{"compound": "Zr2NiCu", "space_group": "Pm", "method": "r²SCAN", "average Bader volume of Zr [Å^3]": 15.4, "average Bader volume of Ni [Å^3]": 18.9, "average Bader volume of Cu [Å^3]": 18.5}
{"compound": "FeVCl6", "space_group": "C2/c", "method": "r2SCAN+U+rVV10", "K/G": 1.74, "longitudinal sound velocity vL [km s⁻¹]": 3.45, "transverse sound velocity [km s⁻¹]": 1.97, "average sound velocity [km s⁻¹]": 2.19, "Debye temperature θD [K]": 229, "glass limit of κ_lat [W m-1 K-1]": 0.51}